We ran DFT-r2SCAN on Mg₄Pd₃Cu [R3̄m] and found that its ρ × λ (worst axis) is 9.54 ×10⁻¹⁶ Ω m². When Sc₅Ge₂Se₂ [Cmce] is calculated with DFT-r2SCAN, the K0 is 82 GPa. When Gd₅As₂O₁₀Br [C2/m] is calculated with DFT-r2SCAN, the distance between the nearest arsenic and oxygen atoms is 1.75 Å, the distance between the nearest gadolinium and oxygen atoms is 2.24 Å and the distance between the nearest oxygen and bromine atoms is 3.18 Å. When ZrSnO₃ [R3̄] is calculated with r2SCAN+rVV10, the band gap pressure coefficient is -142 meV/GPa, the calculated change in band gap per unit volumetric strain is 3.30 eV, the calculated V(∂Eg^dir/∂V) is 3.38 eV and the bulk modulus under hydrostatic loading is 23.2 GPa. When CaMg3Al8 [P3m1] is calculated with DFT-r2SCAN, the ρ × λ (worst axis) is 17.9 ×10⁻¹⁶ Ω m². When FrNbOBr₄ [C2] is calculated with r2SCAN + spin-orbit coupling, the r2SCAN band gap with spin-orbit coupling is 1.97 eV. When La₃B₂N₅ [P2₁/c] is calculated with DFT-r2SCAN, the calculated band gap is 1.4 eV. We ran DFT-r2SCAN on YPd₃Sn₂ [P6₃/mmc] and found that its interband imaginary permittivity ε″ at 3 eV is 9.6 and its interband imaginary permittivity ε″ at 5 eV is 6.5. We ran DFT-r2SCAN on SrNiBN [P4/nmm] and found that its distance between the nearest boron and nitrogen atoms is 1.39 Å, its distance between the nearest nickel and boron atoms is 2.14 Å and its distance between the nearest strontium and nitrogen atoms is 2.62 Å. When Ti₃AuC [Cmcm] is calculated with DFT-r2SCAN, the reflectance at 450 nm is 44 %, the reflectance at 550 nm is 50 %, the reflectance at 633 nm is 54 % and the reflectance at 650 nm is 55 %. When Mg4IrZn2 [R-3m] is calculated with DFT-r2SCAN, the DOS at the Fermi level is 0.24 per eV per atom. We ran DFT-r2SCAN on CaHfO₃ [Imma] and found that its effective electron mass in the a direction is 0.48 m_0, its conduction-band effective mass along c is 0.58 m_0 and its electron effective mass along the b axis is 1.6 m_0. We ran DFT-r2SCAN on Ho4Ni10Ga21 [C2/m] and found that its Ho 5d contribution to N(EF) in states per eV per Ho atom is 0.37, its Ni 3d contribution to N(EF) in states per eV per Ni atom is 0.32, its Ga 4s contribution to N(EF) in states per eV per Ga atom is 0.038 and its Ga 4p contribution to N(EF) in states per eV per Ga atom is 0.18. When La₂Al₃Ge [Pmm2] is calculated with DFT-r2SCAN, the shear modulus G is 54.2 GPa, the Young modulus is 129 GPa, the Poisson's ratio is 0.19, the mass density is 4.85 g/cm3, the bulk modulus under hydrostatic loading is 68.1 GPa and the universal anisotropy index (5G_V/GR + KV/KR − 6) is 0.29. When Ni2RhZn3 [Cmmm] is calculated with DFT-r2SCAN, the Ni 3d orbital occupancy per atom is 9.1, the normalized first moment of the occupied Ni 3d projected density of states about EF is -1.67 eV, the Rh 4d orbital occupancy per atom is 8.8, the normalized first moment of the occupied Rh 4d projected density of states about EF is -2.41 eV, the Zn 3d orbital occupancy per atom is 10 and the normalized first moment of the occupied Zn 3d projected density of states about EF is -7.25 eV. When Ca2SnBi6 [C2/m] is calculated with r2SCAN+rVV10, the K0 is 37 GPa. We ran DFT-r2SCAN on SrNi₂Sb₂ [I4/mmm] and found that its mass density is 7.00 g/cm3. We ran DFT-r2SCAN on Pd3Zn [Pmmn] and found that its Pd–Pd nearest-neighbor distance is 2.71 Å and its distance between the nearest palladium and zinc atoms is 2.72 Å. When SrCa₆Ag₂ [C2/m] is calculated with DFT-r2SCAN (remark: metallic, and in good metals electrons carry most of the heat), the B/G is 2.94, the longitudinal elastic wave velocity (vl) is 3.31 km/s, the transverse sound velocity is 1.60 km/s, the mean sound velocity vm is 1.80 km/s, the θD is 161 K and the κ_min is 0.33 W/(m·K). When ZnGaSb₂ [I4̄2d] is calculated with r2SCAN+rVV10, the interband imaginary permittivity ε″ at 3 eV is 6.5 and the interband imaginary permittivity ε″ at 5 eV is 9.9. When FeNi₁₄Ru [Amm2] is calculated with DFT-r2SCAN, the Js is 0.97 T and the spin polarization at the Fermi level is -68 %. We ran r2SCAN+U on CuMoO4 [P-1] and found that its size of the Mo NMR quadrupolar coupling CQ is 5.76 MHz and its highest nuclear quadrupole resonance frequency of molybdenum is 1.56 MHz. When RuRhGaGe [F4̄3m] is calculated with DFT-r2SCAN, the K0 is 218 GPa. We ran DFT-r2SCAN on ZrZn2Al5 [I4/mmm] and found that its interband imaginary permittivity ε″ at 3 eV is 24 and its interband imaginary permittivity ε″ at 5 eV is 5.9.